Calculated properties

We ran r2SCAN on HSE06 geometries on As on N's site next to Be on Ga's site in wurtzite GaN (P63mc) (charge 0, spin 1/2, about Cs symmetry, nucleus: Ga with 3 N at 1.92 to 1.94 Å and 1 As at 2.30 Å, 2.3 Å from the atom with the most spin, mean of 2 alike) (remark: the isotropic part lacks core polarization; in a test radical the isotropic part was over 25% off the all-electron value) and found that its Fermi contact term for ⁶⁹Ga is -34.8 MHz and its axial hyperfine coupling constant b of ⁶⁹Ga (with A∥ = a + 2b) is 4.99 MHz.